{"compound": "triclinic BaSi7P10", "space_group": "No. 1", "method": "PBEsol+D3", "harmonic average of the effective mass of holes over crystal directions [mₑ]": 1.141}
{"compound": "hexagonal Hf2N2Se", "space_group": "No. 194", "system": "under biaxial strain of +1.6% in the (0001) plane", "method": "DFT-PBEsol", "harmonic average of the effective mass of holes over crystal directions [mₑ]": 0.403, "energy difference ΔE with respect to the unstrained lattice [meV/atom]": 7.866, "mean in-plane stress (negative in compression) [GPa]": 5.422}
{"compound": "SbTaO4", "space_group": "Cmc21", "method": "DFT-PBEsol", "remark": "doubtful", "harmonic average of the effective mass of holes over crystal directions [mₑ]": 2.067}
{"compound": "w-aluminum nitride", "system": "sheared by +2.25% between the [11-20] and [1-100] axes", "method": "GLLB-SC", "harmonic average of the effective mass of holes over crystal directions [mₑ]": 0.761}